## α-quartz GeO2, Si interstitial
DD-RSH-CAM results
remark: this charge state isn't settled
minimum Si–O interatomic distance in charge state 0: 1.59 angstrom